1. AlH(CH3)2* → Al(CH3)2* + H* on the Al-terminated RuAl(100) surface with 2.5 acac/nm² preadsorbed, 1.61 nm² cell, acac: acetylacetonate: rev-vdW-DF2 (remark: the barrier may be too high, as the path starts above the reactants' lowest state; the layer rearranges into a higher form than its reference, and a lower one may exist) stretched Al-H bond length in the TS geometry (bond breaking) 3.71 Å, ν‡ (magnitude of the imaginary frequency, fixed slab) 296 cm^-1, q_Bader(ads) at the TS -0.41 e, ZPE correction to the forward barrier -0.09 eV
2. AlH(CH3)2* → Al(CH3)2* + H* on Br-precovered Al/Sc-terminated Al3Sc(111) (8.6 Br/nm²), 1.16 nm² surface supercell: rev-vdW-DF2 (remark: the saddle has no imaginary mode on a rigid slab) stretched Al-H bond length in the TS geometry (bond breaking) 2.25 Å, q_Bader(ads) at the TS 0.01 e, ZPE correction to the forward barrier -0.02 eV